Computed values

We ran r²SCAN+rVV10 on Ag substituting for Mg in MgRh2In (Fm-3m) (25% Ag) and found that its mean density of states in a window of roughly ±0.4 eV centred on E$_F$ is 0.482 states/eV per atom.
When MgLaAgSi2 (I-4m2) is calculated with PET-OMAD-S (machine-learned potential), the cell volume per atom is 20 Å3/atom.
We ran r²SCAN+SOC on Ga substituting for Al (Ga$_\text{Al}$) (site 3 of 3) in Al$_5$Ni$_4$Ru (P4/mmm, no. 123) (site fraction 1/20) and found that its mean density of states in a window of roughly ±0.4 eV centred on E$_F$ is 0.435 states/eV per atom.
We ran r²SCAN+rVV10 on a neutral Pd interstitial in PdNiCuIn2 (P3m1) (30-atom cell) and found that its mean density of states in a window of roughly ±0.4 eV centred on E$_F$ is 0.413 states/eV per atom.
When Cu2CdO4 (I41/a) is calculated with LDA, the bulk modulus is 156 GPa.
When the (10-10) surface of Ti3Co2Cu3 (P-62m) (5.6 Å film) is calculated with r²SCAN+rVV10, the mean density of states in a window of roughly ±0.2 eV centred on E$_F$ is 1.058 states/eV per atom.
We ran r2SCAN on Si substituting for Al (Si$_\text{Al}$) in Al$_2$Co (P4/mmm, no. 123) (site fraction 1/16) and found that its lattice parameter a is 4.067 Å, its lattice parameter c is 2.626 Å, its mean dopant–neighbour distance over the 10 closest atoms is 2.606 Å and its change in average atomic volume is -1.004 %.
When a (100) slab of calcium hexafluorotitanate (C2/m, no. 12) (slab thickness = 12.3 Å) is calculated with TASK, the conduction band minimum below the vacuum level is 3.9 eV.
We ran r2SCAN on Zn substituting for Al (Zn$_\text{Al}$) in double perovskite strontium aluminum niobate (site fraction 1/4) and found that its lattice parameter a is 7.825 Å, its mean dopant–neighbour distance over the 6 closest atoms is 1.986 Å and its change in average atomic volume is 1.450 %.
When a (100) slab of NbTi$_2$Ge$_2$ (P4/mbm, no. 127) (slab thickness = 10.2 Å) is calculated with HSEsol, the computed VBM–CBM gap is 0.0 eV.
We ran PBEsol on Sn substituting for Si (Sn$_\text{Si}$) (5-fold site) in Al$_4$Ba$_2$Si$_3$Ge (C222, no. 21) (site fraction 1/9) and found that its mean density of states in a window of roughly ±0.4 eV centred on E$_F$ is 0.350 states/eV per atom.
When a neutral Ru-on-Co antisite in Ti3TaRu3Co (P4mm) (32-atom cell) is calculated with r2SCAN, the average outward breathing displacement of the defect's nearest neighbours is 0.015 Å and the maximum host-atom displacement is 0.028 Å.
We ran WC on the (101) surface of FeCu2Al4 (I4/mmm) (7.6 Å film) and found that its mean density of states in a window of roughly ±0.2 eV centred on E$_F$ is 0.595 states/eV per atom.
When a (100) slab of MnCuSrGe$_2$ (I$\bar{4}$m2, no. 119) (slab thickness = 8.4 Å) is calculated with HSE06, the electron work function is 3.9 eV.
We ran HISS on a neutral missing Se atom (v$_\text{Se}$) (site 9 of 9) in Sn$_3$Ta$_2$SSe$_9$ (P1, no. 1) (periodic cell with 30 atoms) and found that its computed maximum gap around the Fermi energy is 0.704 eV and its computed HOMO-LUMO energy gap ΔE$_{HL}$ is 0.704 eV.
When a (10$\bar{1}$0) slab of Al$_3$Pd$_2$Sc$_3$Si (P$\bar{6}$2m, no. 189) (slab thickness = 6.1 Å) is calculated with PBEsol, the surface energy γ is 1.7 J/m2.